{"formula": "MgLaY", "sg": "I4mm", "xc": "BEEF-vdW", "cell volume per atom [Å³ per atom]": 31.5}
{"formula": "MgZrIrAl", "sg": "F-43m", "xc": "PBEsol", "directionally averaged long-wavelength refractive index": 4.406, "birefringence Δn (n_e − n_o)": 0.000}
{"formula": "BaZrN2O8", "sg": "P-3m1", "xc": "SevenNet-l3i5 (machine-learned potential)", "remark": "without LO-TO splitting", "highest optical phonon frequency at Γ [cm-1]": 1178}
{"formula": "WZrSi2", "sg": "Imm2", "xc": "PBEsol", "DOS near E_F (about ±0.2 eV) [states/eV per atom]": 0.380, "mean Fermi velocity ⟨v_F⟩ [10⁵ m/s]": 5.260, "polarization-averaged intraband plasma energy [eV]": 4.483, "(ρλ)_avg over directions [10⁻¹⁶ Ω m²]": 14.77}
{"formula": "GaAlP2", "sg": "Pmm2", "xc": "r2SCAN", "lowest zone-center optical phonon frequency (negative if imaginary) [cm-1]": 83.39, "average ε_∞": 8.288, "directionally averaged long-wavelength refractive index": 2.879}
{"formula": "CuAuCdSnTe4", "sg": "I-4", "xc": "HSE06", "electron effective mass [m_e]": 0.04}
{"formula": "SrO", "sg": "P63/mmc", "case": "started as wurtzite", "xc": "HSE06", "calculated E_g^dir [eV]": 4.009, "experiment": "SrO (NaCl type, Fm-3m): smallest direct gap 5.79 eV (single crystal, 2 K, direct gap at X point)"}
{"formula": "In2GaAlSb2P2", "sg": "P1", "xc": "PBEsol", "remark": "doubtful", "average ε_∞": 13.53, "directionally averaged long-wavelength refractive index": 3.678}
{"formula": "IrPdCuAl", "sg": "F-43m", "case": "[110] axis strained uniaxially by +0.5%", "xc": "HSE06", "remark": "without LO-TO splitting", "highest optical phonon frequency at Γ [cm-1]": 294}
{"formula": "Ca4Cu3AuGa2", "sg": "Cm", "case": "+2% biaxial strain in the (001) plane", "xc": "r2SCAN", "cell volume per atom [Å³ per atom]": 21.8}
{"formula": "AgIn2SbS2", "sg": "I-4m2", "xc": "r2SCAN", "theoretical density [g/cm3]": 5.182, "mean nearest-neighbor separation [Å]": 2.595, "unit-cell edge length a [Å]": 4.330, "unit-cell parameter c [Å]": 17.89, "⟨d_NN⟩ (Sb site, 4-fold coordination) [Å]": 2.771}
{"formula": "Cd4PbS5", "sg": "R3m", "xc": "revM06", "calculated E_g^dir [eV]": 3.537}
{"formula": "ScGaAl2N4", "sg": "Pmm2", "case": "(001)-plane biaxial strain: +2%", "xc": "r2SCAN", "unit-cell edge length a [Å]": 3.259, "lattice parameter b [Å]": 6.534, "unit-cell parameter c [Å]": 4.418, "theoretical density [g/cm3]": 3.966, "mean nearest-neighbor separation [Å]": 1.943, "shortest Al–neighbor distance in the first coordination shell [Å]": 1.919}
{"formula": "Zr3Nb5Pd2", "sg": "Amm2", "xc": "PBEsol", "mean Zr–neighbor distance (14 nearest neighbors) [Å]": 3.067}
{"formula": "MgZn4Te2Se3", "sg": "Cm", "xc": "PBEsol", "E_f [eV/atom]": -0.65}
{"formula": "Tl2CdPbBr6", "sg": "R3", "xc": "SevenNet-l3i5 (machine-learned potential)", "C44 [GPa]": 5.55, "ν (Hill average)": 0.424, "longitudinal acoustic velocity (polycrystalline average) [km/s]": 2.130, "polycrystalline shear wave velocity [km/s]": 0.775, "Debye temperature Θ_D from the average sound velocity [K]": 78.55}